Computed values

When orthorhombic Nb1 Si1 W1 in Pnma is calculated with r²SCAN, the partial DOS of Nb 4d states at E_F per eV and Nb atom is 0.79, the partial DOS of W 5d states at E_F per eV and W atom is 0.71 and the partial DOS of Si 3p states at E_F per eV and Si atom is 0.092.
We ran r²SCAN on trigonal Ag1 Cu2 La3 in P3̄m1 and found that its partial DOS of La 5d states at E_F per eV and La atom is 0.98, its partial DOS of La 4f states at E_F per eV and La atom is 0.12, its partial DOS of Cu 3d states at E_F per eV and Cu atom is 0.11 and its partial DOS of Ag 4d states at E_F per eV and Ag atom is 0.069.
We ran r²SCAN on Zn2Ga5Sn in Immm and found that its partial DOS of Zn 3d states at E_F per eV and Zn atom is 0.014, its partial DOS of Ga 4s states at E_F per eV and Ga atom is 0.12, its partial DOS of Ga 4p states at E_F per eV and Ga atom is 0.26, its partial DOS of Sn 5s states at E_F per eV and Sn atom is 0.063 and its partial DOS of Sn 5p states at E_F per eV and Sn atom is 0.52.
We ran r²SCAN on tetragonal Tb5 Tl3 in I4/mcm and found that its partial DOS of Tb 5d states at E_F per eV and Tb atom is 0.56, its partial DOS of Tl 6s states at E_F per eV and Tl atom is 0.012 and its partial DOS of Tl 6p states at E_F per eV and Tl atom is 0.29.
When monoclinic Ni1 Pt5 Te12 in C2/m is calculated with r2SCAN+rVV10, the partial DOS of Ni 3d states at E_F per eV and Ni atom is 0.70, the partial DOS of Pt 5d states at E_F per eV and Pt atom is 0.15, the partial DOS of Te 5s states at E_F per eV and Te atom is 0.015 and the partial DOS of Te 5p states at E_F per eV and Te atom is 0.30.
When hexagonal B6 Ta1 Y2 in P6/mmm is calculated with r²SCAN, the partial DOS of Y 4d states at E_F per eV and Y atom is 0.40, the partial DOS of Ta 5d states at E_F per eV and Ta atom is 0.36 and the partial DOS of B 2p states at E_F per eV and B atom is 0.094.
We ran r²SCAN on Mg2Zr3Ag2 in Cmmm and found that its partial DOS of Zr 4d states at E_F per eV and Zr atom is 0.86 and its partial DOS of Ag 4d states at E_F per eV and Ag atom is 0.033.
We ran r²SCAN on monoclinic Ca6 Cu2 Si7 in C2/m and found that its partial DOS of Ca 3d states at E_F per eV and Ca atom is 0.23, its partial DOS of Cu 3d states at E_F per eV and Cu atom is 0.15 and its partial DOS of Si 3p states at E_F per eV and Si atom is 0.32.
When Pt2RhTe6 in P-31m is calculated with r2SCAN+rVV10, the partial DOS of Pt 5d states at E_F per eV and Pt atom is 0.075, the partial DOS of Rh 4d states at E_F per eV and Rh atom is 0.11, the partial DOS of Te 5s states at E_F per eV and Te atom is 0.009 and the partial DOS of Te 5p states at E_F per eV and Te atom is 0.19.
When Mn3Ru4Al in Pmmm is calculated with r²SCAN, the partial DOS of Mn 3d states at E_F per eV and Mn atom is 0.37, the partial DOS of Ru 4d states at E_F per eV and Ru atom is 0.68 and the partial DOS of Al 3p states at E_F per eV and Al atom is 0.19.
When cubic Ba2 Ni1 O6 Ta1 in Fm3̄m is calculated with r2SCAN+U, the partial DOS of Ba 5d states at E_F per eV and Ba atom is 0.003, the partial DOS of Ni 3d states at E_F per eV and Ni atom is 0.29, the partial DOS of Ta 5d states at E_F per eV and Ta atom is 0.029 and the partial DOS of O 2p states at E_F per eV and O atom is 0.22.
When monoclinic Bi4 S7 Y1 in Cm is calculated with r2SCAN+rVV10, the partial DOS of Y 4d states at E_F per eV and Y atom is 0.040, the partial DOS of Bi 6s states at E_F per eV and Bi atom is 0.005, the partial DOS of Bi 6p states at E_F per eV and Bi atom is 0.48 and the partial DOS of S 3p states at E_F per eV and S atom is 0.055.
We ran r²SCAN on tetragonal Al6 Ir1 Sr1 in P4/mmm and found that its partial DOS of Sr 4d states at E_F per eV and Sr atom is 0.32, its partial DOS of Ir 5d states at E_F per eV and Ir atom is 0.28 and its partial DOS of Al 3p states at E_F per eV and Al atom is 0.28.
When cubic Rh5 Sr8 in Pm3̄m is calculated with r²SCAN, the partial DOS of Sr 4d states at E_F per eV and Sr atom is 0.74 and the partial DOS of Rh 4d states at E_F per eV and Rh atom is 0.44.
We ran r²SCAN on orthorhombic Pt3 Rh2 Y1 in Cmmm and found that its partial DOS of Y 4d states at E_F per eV and Y atom is 0.18, its partial DOS of Pt 5d states at E_F per eV and Pt atom is 0.44 and its partial DOS of Rh 4d states at E_F per eV and Rh atom is 1.02.
When orthorhombic Ca1 In6 Sc5 in Immm is calculated with r²SCAN, the partial DOS of Ca 3d states at E_F per eV and Ca atom is 0.29, the partial DOS of Sc 3d states at E_F per eV and Sc atom is 0.90, the partial DOS of In 5s states at E_F per eV and In atom is 0.037 and the partial DOS of In 5p states at E_F per eV and In atom is 0.16.
We ran r²SCAN on tetragonal Ge4 Ir1 La2 Rh3 in P4̄m2 and found that its partial DOS of La 5d states at E_F per eV and La atom is 0.77, its partial DOS of La 4f states at E_F per eV and La atom is 0.091, its partial DOS of Rh 4d states at E_F per eV and Rh atom is 0.49, its partial DOS of Ir 5d states at E_F per eV and Ir atom is 0.37, its partial DOS of Ge 4s states at E_F per eV and Ge atom is 0.048 and its partial DOS of Ge 4p states at E_F per eV and Ge atom is 0.42.
We ran r²SCAN on orthorhombic Ag3 Ba4 Sn1 in Pmm2 and found that its partial DOS of Ba 5d states at E_F per eV and Ba atom is 0.76, its partial DOS of Ag 4d states at E_F per eV and Ag atom is 0.030, its partial DOS of Sn 5s states at E_F per eV and Sn atom is 0.018 and its partial DOS of Sn 5p states at E_F per eV and Sn atom is 0.76.
When orthorhombic In1 La1 Pt2 in Amm2 is calculated with r²SCAN, the partial DOS of La 5d states at E_F per eV and La atom is 0.25, the partial DOS of La 4f states at E_F per eV and La atom is 0.036, the partial DOS of Pt 5d states at E_F per eV and Pt atom is 0.12, the partial DOS of In 5s states at E_F per eV and In atom is 0.075 and the partial DOS of In 5p states at E_F per eV and In atom is 0.22.
We ran r²SCAN on tetragonal In2 La1 Ni1 Rh1 in P4/nmm and found that its partial DOS of La 5d states at E_F per eV and La atom is 0.85, its partial DOS of La 4f states at E_F per eV and La atom is 0.072, its partial DOS of Ni 3d states at E_F per eV and Ni atom is 0.54, its partial DOS of Rh 4d states at E_F per eV and Rh atom is 0.31, its partial DOS of In 5s states at E_F per eV and In atom is 0.037 and its partial DOS of In 5p states at E_F per eV and In atom is 0.46.
We ran r²SCAN on monoclinic Au5 Ca4 Ge2 in P2/m and found that its partial DOS of Ca 3d states at E_F per eV and Ca atom is 0.30, its partial DOS of Au 5d states at E_F per eV and Au atom is 0.071, its partial DOS of Ge 4s states at E_F per eV and Ge atom is 0.035 and its partial DOS of Ge 4p states at E_F per eV and Ge atom is 0.50.
When monoclinic Al2 Ba5 Si7 in C2/m is calculated with r²SCAN, the partial DOS of Ba 5d states at E_F per eV and Ba atom is 0.48, the partial DOS of Al 3p states at E_F per eV and Al atom is 0.23 and the partial DOS of Si 3p states at E_F per eV and Si atom is 0.21.
We ran r2SCAN+rVV10 on monoclinic Ge1 Rh1 Se4 in C2/m and found that its partial DOS of Rh 4d states at E_F per eV and Rh atom is 0.48, its partial DOS of Ge 4s states at E_F per eV and Ge atom is 0.011, its partial DOS of Ge 4p states at E_F per eV and Ge atom is 0.059 and its partial DOS of Se 4p states at E_F per eV and Se atom is 0.50.
We ran r²SCAN on orthorhombic N1 Si1 Ta3 in Cmcm and found that its partial DOS of Ta 5d states at E_F per eV and Ta atom is 0.45, its partial DOS of Si 3p states at E_F per eV and Si atom is 0.086 and its partial DOS of N 2p states at E_F per eV and N atom is 0.11.
We ran r2SCAN+U on CuPt3O6 in Cmmm and found that its partial DOS of Cu 3d states at E_F per eV and Cu atom is 0.56, its partial DOS of Pt 5d states at E_F per eV and Pt atom is 0.22 and its partial DOS of O 2p states at E_F per eV and O atom is 0.038.
We ran r²SCAN on rhombohedral Ce3 N8 Pm4 Y1 in R3̄m and found that its partial DOS of Ce 5d states at E_F per eV and Ce atom is 0.20, its partial DOS of Ce 4f states at E_F per eV and Ce atom is 1.58, its partial DOS of Pm 5d states at E_F per eV and Pm atom is 0.29, its partial DOS of Y 4d states at E_F per eV and Y atom is 0.15 and its partial DOS of N 2p states at E_F per eV and N atom is 0.039.
We ran r²SCAN on monoclinic Ag4 Ba7 Pt1 in Cm and found that its partial DOS of Ba 5d states at E_F per eV and Ba atom is 0.73, its partial DOS of Pt 5d states at E_F per eV and Pt atom is 0.038 and its partial DOS of Ag 4d states at E_F per eV and Ag atom is 0.015.
We ran r²SCAN on rhombohedral Hf2 Ir3 Mg2 in R3̄m and found that its partial DOS of Hf 5d states at E_F per eV and Hf atom is 0.69 and its partial DOS of Ir 5d states at E_F per eV and Ir atom is 0.28.
When monoclinic Al2 La3 Zn4 in C2/m is calculated with r²SCAN, the partial DOS of La 5d states at E_F per eV and La atom is 1.04, the partial DOS of La 4f states at E_F per eV and La atom is 0.078, the partial DOS of Zn 3d states at E_F per eV and Zn atom is 0.013 and the partial DOS of Al 3p states at E_F per eV and Al atom is 0.36.
We ran r²SCAN on hexagonal Al2 Rh1 Ti6 in P6̄2m and found that its partial DOS of Ti 3d states at E_F per eV and Ti atom is 1.05, its partial DOS of Rh 4d states at E_F per eV and Rh atom is 0.23 and its partial DOS of Al 3p states at E_F per eV and Al atom is 0.25.
We ran r²SCAN on Rh4Pt5Cu in P4/mmm and found that its partial DOS of Rh 4d states at E_F per eV and Rh atom is 1.52, its partial DOS of Pt 5d states at E_F per eV and Pt atom is 0.95 and its partial DOS of Cu 3d states at E_F per eV and Cu atom is 0.29.
We ran r²SCAN on rhombohedral Au1 Mg4 Pd1 Rh2 in R3̄m and found that its partial DOS of Rh 4d states at E_F per eV and Rh atom is 0.19, its partial DOS of Pd 4d states at E_F per eV and Pd atom is 0.067 and its partial DOS of Au 5d states at E_F per eV and Au atom is 0.024.